We ran PET-MAD-S 1.6 (machine-learned potential) on Zr2HfN2 (space group Immm, orthorhombic) and found that its K0 is 171 GPa.